{"compound": "Pb₃Sn₂GeP₆", "space_group": "P31m", "method": "r2SCAN+D3(BJ)", "energy of formation [eV/atom]": 0.0}
{"compound": "Ge₃Si₅", "space_group": "R3m", "system": "neutral germanium vacancy defect (Vac_Ge) (site 3 of 3), Ge-rich limit, 32-atom supercell", "method": "DFT (PBE)", "remark": "doubtful: it includes the strain energy of another functional's geometry", "defect formation energy [eV]": 3.0}
{"compound": "Cs₂TeBr₃Cl₃", "space_group": "Fmm2", "method": "DFT (PBEsol)", "static permittivity": 8}
{"compound": "In₅NP₂As₂", "space_group": "R3m", "method": "DFT (PBEsol)", "computed gap between filled and empty levels [eV]": 0.000}